{"formula": "Si: the Si(001) surface with 1 C, 2 Ge and 1 H added, structure 49ed4a", "xc": "PBEsol", "E_rel (start = 0) [eV]": -0.29}